the reaction Ru(EtCp)(dmpd)* → Ru(cyclo[C(CH2CH3)CCHCHCH])(dmpd)* + H* on Ru(10-15) (dmpd: 2,4-dimethylpentadienyl) was studied in harmonic transition-state theory on optB88-vdW//rev-vdW-DF2 (remark: the same calculation in rev-vdW-DF2 missed its lab check on barriers; the barrier may be far too high, as the path may not begin at the reactant's lowest pose), where its log10(k1/s⁻¹), forward step, T = 200 °C equals 2.1, its log10(k1/s⁻¹), forward step, T = 300 °C equals 4.0, its log10(k1/s⁻¹), forward step, T = 400 °C equals 5.3, its 300 °C reverse rate constant per site at unit coverages, log10(k/s⁻¹) equals -8.7 and its log10 of the probability of reaction per surface impingement from the gas at 300 °C equals 0.0.
the dissociation of adsorbed MoOCl₄ into adsorbed MoOCl₃ and Cl on O-precovered Mo(110) (6.2 O atoms per nm²) (periodic surface cell of 1.12 square nanometres) was studied in harmonic transition-state theory on r²SCAN+rVV10//rev-vdW-DF2 (remark: the same calculation in rev-vdW-DF2 missed its lab check on clean surfaces' barriers; an adsorbed state may be short-lived; it may split as it lands; no saddle, as the path falls straight to the products; may be too fast, as any rise to the separated fragments isn't counted), where its log10(k1/s⁻¹), forward step, T = 200 °C equals 10.1, its log10(k1/s⁻¹), forward step, T = 300 °C equals 10.5 and its log10(k1/s⁻¹), forward step, T = 400 °C equals 10.7.